Calculated properties

## CoCl2(10-14) with one added CoCl2 unit, reaction Co(CH3CN)2* + 2 Cl* → CoCl2(CH3CN)2(g) at the added Co atom (originally bonded to 4 Cl), 1.49 nm² cell
HSE06-D3(BJ)//r²SCAN+rVV10 results
remark: not checked against measurements
energy required for desorption of the etch product: 1.97 eV

## reaction 3 Al(C2H5)3(g) + 2 NiCp(NO)(g) → Ni2Al3(s) + 2 CH2CHCHCH2(g) + 6 C2H4(g) + 3 C2H6(g) + 2 CO(g) + 1/2 H2(g) + N2(g)
ωB97M-V with measured sublimation enthalpies and rev-vdW-DF2's formation energy of the solid results
remark: this method missed its lab check
reaction enthalpy at 298 K: -5.57 eV

## transition state of the gas-phase reaction Hf(MeCp)2(CH3)2 + HOSiH2OSiH2OH → Hf(OSiH2OSiH2OH)(MeCp)2(CH3) + CH4, singlet path, step 2 of 2; path: direct proton transfer from the second OH; second reactant: a molecular model of a pair of neighbouring silanols; surface modeled: silica
ωB97X-D3(BJ) results
modulus of the imaginary frequency ω‡: 711 cm⁻¹
hafnium–oxygen interatomic distance for the additional bond joining the reactants: 2.28 angstrom
Mayer bond index of the additional Hf–O bond joining the two reactants: 0.43
net charge of the first reactant fragment from Hirshfeld population analysis: 0.27 e

## amorphous gallium zinc oxide with an atomic Ga:Zn ratio of 1:2, O atom (bonded to 1 Ga and 3 Zn; 2.79 Å from the defect) at interstitial H (charge -1; as H on metal; nearest metals Zn at 1.7 Å, Ga at 1.7 Å, Ga at 2.7 Å, Zn at 2.8 Å and Zn at 3.1 Å)
LAK on r²SCAN geometries results
remark: such values missed their lab check; a learned potential made the glass; usually not the lowest form at this charge
¹⁷O C_Q: 1.62 MHz

## (101) face of alpha-cristobalite (SiO2) bearing 4.9 OCH3 groups per square nanometer, S atom (in C2H5S; bonded to C, and to C of the surface; accepting an H bond from O) of reacted EtSH (split into C3H8S (with CH3 from the slab, with no bond to the surface) and H (on O)), surface coverage 0.61 nm⁻²
PBEsol ΔSCF on r²SCAN+rVV10 geometries results
remark: its lab check passed, but had no case like this; other products may be lower
S 2p3/2 core-level binding energy (CLBE, from the surface's pre-adsorption vacuum level, aligned to one measured peak): 168.18 eV

## Na2Si2O5 in the amorphous state, one H2 molecule, at one cell's bottleneck, in a ring of 2 Na, 3 Si and 5 O atoms, centred 2 Å from the nearest atom of the undisturbed glass, closest contact H to O 2.15 Å
PBE0-D3(BJ) on r²SCAN+rVV10 geometries results
remark: not checked against measurements; a learned potential made the glass; a lower path may be missing
energy barrier for permeation from the gas phase to the highest saddle point on the most favourable path through the glass: 0.74 eV
diffusion barrier (highest point on the lowest-barrier path through the glass, relative to the lowest-energy site): 0.95 eV

## gaseous ZnEt(nPr), name: ethyl(propyl)zinc
binary-encounter-Bethe (BEB) theory on G0W0 levels//ωB97X-D3(BJ) results
remark: not checked against measurements
total EI cross section (10 eV): 0.218 Å²
total EI cross section (12 eV): 0.736 Å²
total EI cross section (15 eV): 2.71 Å²
total EI cross section (20 eV): 6.70 Å²
total EI cross section (30 eV): 12.5 Å²
total EI cross section (50 eV): 17.2 Å²

## amorphous In-Ga oxide (In:Ga = 1:2), Ga atom (neighbours O at 1.93, 1.96, 2.04 and 2.08 Å; H at 1.57 Å; nearest metal Ga at 2.98 Å; 1.57 Å from the defect) at an O vacancy holding two H (charge +2; as one H on metal and a hydroxyl; the missing O was bonded to 3 Ga; nearest metals Ga at 1.8 Å, Ga at 2.3 Å, Ga at 2.7 Å, Ga at 3.0 Å and Ga at 3.0 Å)
LAK ΔSCF on r²SCAN geometries results
remark: not checked against measurements; a learned potential made the glass; without the cell's charged background, about 0.2 eV higher per unit of positive charge
gallium 2p core-level binding energy minus its mean value in the film without defects: 0.39 eV